Simulation summary

ordered Zr0.25Ti0.75Si (space group Pm, no. 6), substitutional aluminum on the silicon site (site 1 of 4), 6.25% Al doping; r2SCAN; N(E) within ~0.4 eV of E_F 0.366 states/eV per atom
ordered W0.5Mo0.5Si2 (space group P21/m, no. 11); LDA; N(E) within ~0.4 eV of E_F 0.119 states/eV per atom
ZrCuSiP (space group P4/nmm, no. 129), neutral missing silicon atom, supercell size: 32 atoms; PBEsol; N(E) within ~0.4 eV of E_F 0.224 states/eV per atom
ordered Hf0.125Ti0.875Si (space group Pm, no. 6), neutral missing titanium atom (site 6 of 7), supercell size: 32 atoms; r²SCAN+rVV10; N(E) within ~0.4 eV of E_F 0.433 states/eV per atom